Calculated properties

theta-alumina, (Hᵢ + Hf_Al) complex, charge -1, Cs symmetry by RPBE at r2SCAN's lattice → H–Al separation averaged over 2 neighbours of the defect's hydrogen atom (100-site supercell, single-k-point sampling) 1.758 Å